Simulation summary

1. clean copper (111) versus OH-terminated amorphous Al<sub>2</sub>O<sub>3</sub> (7.2 OH/nm²), initial uptake of HfCl4 after the inhibitor bis(dimethylamino)dimethylsilane (100 Pa; a layer with a one-molecule gap in each cell wherever it stays), precursor pressure of 10 Pa: transition-state theory on r²SCAN+rVV10 (no better than guessing on published processes) (remark: this method missed its lab check on sticking probabilities; first steps on ideal surfaces, not a film's selectivity; one patch of a glass that a learned potential made; the limits are for a further step that takes 1 s or no time; the slab has a lower form; this approach missed its lab check on selectivity) lower limit of log10 of the uptake-rate ratio Cu(111)/Al<sub>2</sub>O<sub>3</sub> at 150 °C -3.0, upper bound on log10 of the uptake-rate ratio, Cu(111) to Al<sub>2</sub>O<sub>3</sub>, at 150 °C 0.0